Calculated properties

Calculations on a (001) superlattice of rutile TiO2 and GeO2 (1 and 1 cation planes in turn, stress-free, space group Cmmm, the ideal rutile cell's axes a ≤ b) with r2SCAN+rVV10 (remark: this method missed its lab check; undoped rutile TiO2 comes out much too soft) yield a soft-mode frequency (E ∥ a) of 247 cm^-1, a soft-mode frequency along the b axis of 247 cm^-1, a soft TO mode frequency for E ∥ c of 125 cm^-1, a soft-mode fraction of the ionic dielectric tensor component ε_ion,aa of 0.55, a Δε_soft/ε_ion along b of 0.55 and a relative contribution of the soft mode to the lattice dielectric constant along c of 0.75.

Calculations on anatase TiO2:Al (2 Al replacing Ti, 1 O vacancy, 8-formula-unit cell) (lowest arrangement found, (001) film at +2% biaxial strain, space group P-1, the ideal anatase cell's axes a ≤ b) with DFT-LDA (remark: the same calculation in r2SCAN+rVV10 missed its lab check; r2SCAN+rVV10 missed a lab check of how strain shifts anatase's soft mode) yield a soft-mode frequency (E ∥ a) of 378 cm^-1, a soft-mode frequency along the b axis of 60 cm^-1, a soft TO mode frequency for E ∥ c of 60 cm^-1, a soft-mode fraction of the ionic dielectric tensor component ε_ion,aa of 0.14, a Δε_soft/ε_ion along b of 0.32 and a relative contribution of the soft mode to the lattice dielectric constant along c of 0.25.

With DFT-LDA, we obtain for the rutile modification of TiO2 ((101) film strained 50% of the way to the lattice of IrO2, space group P21/c, the ideal rutile cell's axes) (remark: the same calculation in r2SCAN+rVV10 missed its lab check; r2SCAN+rVV10 missed a lab check of how strain shifts anatase's soft mode; undoped rutile TiO2 comes out much too soft) a soft-mode frequency (E ∥ a) of 127 cm^-1, a soft-mode frequency along the b axis of 143 cm^-1, a soft TO mode frequency for E ∥ c of 127 cm^-1, a soft-mode fraction of the ionic dielectric tensor component ε_ion,aa of 0.76, a Δε_soft/ε_ion along b of 0.96 and a relative contribution of the soft mode to the lattice dielectric constant along c of 0.26.